Computed values

[r²SCAN] MgAl2O4 spinel (Fd-3m), Ti on Mg's site: distance from the Ti atom to its nearest neighbour, O (charge +1) = 1.93 Å, displacement of the Ti atom from the lattice site (charge +1) = 0.00 Å, distance from the Ti atom to its nearest neighbour, O (charge 0) = 2.04 Å, displacement of the Ti atom from the lattice site (charge 0) = 0.00 Å